Calculated properties

At the DFT-r2SCAN level, Y5Ru4Pt (space group P4/mmm) shows an interband ε2 (3 eV) of 11 and an interband ε2 (5 eV) of 9.4. At the DFT-r2SCAN level, Y2RhPtAl4 (space group Amm2) shows an interband ε2 (3 eV) of 11 and an interband ε2 (5 eV) of 8.5. According to DFT-r2SCAN, YPdIn (space group Pnma) has an interband ε2 (0.5 eV) of 52, an interband ε2 (0.75 eV) of 45, an interband ε2 (1 eV) of 39, an interband ε2 (1.25 eV) of 29, an interband ε2 (1.5 eV) of 24 and an interband ε2 (2 eV) of 18. According to DFT-r2SCAN, Pd2Cu5Zn (space group Pbam) has an interband ε2 (3 eV) of 9.2 and an interband ε2 (5 eV) of 5.7. At the DFT-r2SCAN level, LaY2Au6 (space group Immm) shows an interband ε2 (0.5 eV) of 69, an interband ε2 (0.75 eV) of 43, an interband ε2 (1 eV) of 31, an interband ε2 (1.25 eV) of 27, an interband ε2 (1.5 eV) of 16 and an interband ε2 (2 eV) of 10. At the DFT-r2SCAN level, LaRhAl4 (space group Pmma) shows an interband ε2 (0.5 eV) of 20, an interband ε2 (0.75 eV) of 22, an interband ε2 (1 eV) of 26, an interband ε2 (1.25 eV) of 34, an interband ε2 (1.5 eV) of 37 and an interband ε2 (2 eV) of 29. According to DFT-r2SCAN, Sc3HfIr12 (space group P4/mmm) has an interband ε2 (3 eV) of 18 and an interband ε2 (5 eV) of 13. According to DFT-r2SCAN, Ag3In2Sn2 (space group C2/m) has an interband ε2 (3 eV) of 11 and an interband ε2 (5 eV) of 2.7. According to DFT-r2SCAN, Ca3Mg2Zn9 (space group Immm) has an interband ε2 (3 eV) of 9.8 and an interband ε2 (5 eV) of 3.9. At the DFT-r2SCAN level, LaPdZn4 (space group Pmma) shows an interband ε2 (3 eV) of 11 and an interband ε2 (5 eV) of 6.0. At the DFT-r2SCAN level, La8Ag2Al (space group C2/m) shows an interband ε2 (3 eV) of 8.9 and an interband ε2 (5 eV) of 4.3. According to DFT-r2SCAN, ScZn2In (space group Ama2) has an interband ε2 (3 eV) of 15 and an interband ε2 (5 eV) of 9.3. According to DFT-r2SCAN, Pd4InSe8 (space group F-43m) has an interband ε2 (3 eV) of 11 and an interband ε2 (5 eV) of 4.4. At the DFT-r2SCAN level, Nb6CP2 (space group C2/m) shows an interband ε2 (0.5 eV) of 70, an interband ε2 (0.75 eV) of 50, an interband ε2 (1 eV) of 37, an interband ε2 (1.25 eV) of 35, an interband ε2 (1.5 eV) of 33 and an interband ε2 (2 eV) of 25. At the DFT-r2SCAN level, V3Al (space group P4/mmm) shows an interband ε2 (0.5 eV) of 30, an interband ε2 (0.75 eV) of 34, an interband ε2 (1 eV) of 32, an interband ε2 (1.25 eV) of 32, an interband ε2 (1.5 eV) of 38 and an interband ε2 (2 eV) of 26. At the DFT-r2SCAN level, Ca6Ag2Zn (space group Fmmm) shows an interband ε2 (0.5 eV) of 46, an interband ε2 (0.75 eV) of 19, an interband ε2 (1 eV) of 16, an interband ε2 (1.25 eV) of 15, an interband ε2 (1.5 eV) of 14 and an interband ε2 (2 eV) of 3.9. At the DFT-r2SCAN level, TiNbN2 (space group P4/mmm) shows an interband ε2 (0.5 eV) of 31, an interband ε2 (0.75 eV) of 17, an interband ε2 (1 eV) of 8.2, an interband ε2 (1.25 eV) of 6.2, an interband ε2 (1.5 eV) of 5.4 and an interband ε2 (2 eV) of 2.5. At the DFT-r2SCAN level, ScPtGaSi (space group Cmc2_1) shows an interband ε2 (3 eV) of 17 and an interband ε2 (5 eV) of 11. At the DFT-r2SCAN level, PdPt9Ga2 (space group P4/mmm) shows an interband ε2 (0.5 eV) of 121, an interband ε2 (0.75 eV) of 82, an interband ε2 (1 eV) of 48, an interband ε2 (1.25 eV) of 41, an interband ε2 (1.5 eV) of 33 and an interband ε2 (2 eV) of 27. At the DFT-r2SCAN level, Tm2Pd2In (space group P4/mbm) shows an interband ε2 (0.5 eV) of 86, an interband ε2 (0.75 eV) of 62, an interband ε2 (1 eV) of 40, an interband ε2 (1.25 eV) of 24, an interband ε2 (1.5 eV) of 19 and an interband ε2 (2 eV) of 13. At the DFT-r2SCAN level, SrRh2GeP (space group I4mm) shows an interband ε2 (3 eV) of 9.0 and an interband ε2 (5 eV) of 6.2. At the DFT-r2SCAN level, Sr3Zn2Ge3 (space group Cmcm) shows an interband ε2 (3 eV) of 19 and an interband ε2 (5 eV) of 5.5. According to DFT-r2SCAN, Sc4NiZn2Ga (space group R-3m) has an interband ε2 (3 eV) of 15 and an interband ε2 (5 eV) of 7.8. At the DFT-r2SCAN level, ordered Hf0.5Zr0.5TaSi (space group I4mm) shows an interband ε2 (3 eV) of 14 and an interband ε2 (5 eV) of 11. At the DFT-r2SCAN level, Ca3CuGa3 (space group C2/m) shows an interband ε2 (0.5 eV) of 58, an interband ε2 (0.75 eV) of 36, an interband ε2 (1 eV) of 28, an interband ε2 (1.25 eV) of 21, an interband ε2 (1.5 eV) of 24 and an interband ε2 (2 eV) of 15. According to DFT-r2SCAN, Nb12Ga3Sn (space group Pmmm) has an interband ε2 (3 eV) of 23 and an interband ε2 (5 eV) of 10. According to DFT-r2SCAN, Ti2Ni9In (space group P4/mmm) has an interband ε2 (0.5 eV) of 37, an interband ε2 (0.75 eV) of 33, an interband ε2 (1 eV) of 48, an interband ε2 (1.25 eV) of 56, an interband ε2 (1.5 eV) of 63 and an interband ε2 (2 eV) of 35. According to r2SCAN+rVV10, La4PSe3 (space group Cmmm) has an interband ε2 (0.5 eV) of 47, an interband ε2 (0.75 eV) of 10, an interband ε2 (1 eV) of 3.7, an interband ε2 (1.25 eV) of 2.0, an interband ε2 (1.5 eV) of 1.4 and an interband ε2 (2 eV) of 1.4. At the DFT-r2SCAN level, Ni2CuZn (space group I4/mmm) shows an interband ε2 (3 eV) of 11 and an interband ε2 (5 eV) of 8.7. According to DFT-r2SCAN, NiS (space group P4_2/mnm) has an interband ε2 (3 eV) of 4.8 and an interband ε2 (5 eV) of 3.9. According to r2SCAN+rVV10, La6AuAs5 (space group C2/m) has an interband ε2 (3 eV) of 8.2 and an interband ε2 (5 eV) of 8.2. At the DFT-r2SCAN level, La3Zn4Ge4 (space group C2/m) shows an interband ε2 (0.5 eV) of 40, an interband ε2 (0.75 eV) of 25, an interband ε2 (1 eV) of 23, an interband ε2 (1.25 eV) of 22, an interband ε2 (1.5 eV) of 24 and an interband ε2 (2 eV) of 20.